With rev-vdW-DF2, we obtain for Hf2Zr2S5Se3 (Pm) (+4.5% shear strain between [100] and [010]) (remark: doubtful: the gap is so narrow that the bands may be inverted) a mean electron effective mass of 0.40 m_e.
With HSE06+D3, we obtain for tetraiodomethane (Fdd2, #43) (remark: doubtful) a mean electron effective mass of 0.74 m_e.
Calculations on In2O3 (C2/m) (on the lattice of Sc2O3) with GGA-PBEsol yield a mean electron effective mass of 0.18 m_e. When unstrained In2O3 (Ia-3) is measured, the electron mass is 0.3 m_e (crystalline).
Calculations on C10H14O4Pt (P-1) with GLLB-SC (remark: doubtful) yield a mean electron effective mass of 3.57 m_e.